Within HSE06+D3(BJ), SnHf2S2Se4 [P3m1] ((0001) biaxial strain, ε = +1.5%) is found to have a cell volume per atom of 23.4 Å³ per atom.
ZnCoCa2O2Se2 [P3m1] was studied in PBEsol+DMFT (remark: not the ground state), where its largest screened d-shell local moment in the paramagnetic phase equals 2.807 μB and its maximum equal-time d-shell moment equals 2.846 μB.
RhTa2 [I4/mcm] was studied in r²SCAN, where its resistivity ρ at 300 K equals 63.9 micro-ohm cm.
Within PBEsol, AuPtTi2 [P4/mmm] is found to have a heat of formation of -0.65 eV/atom.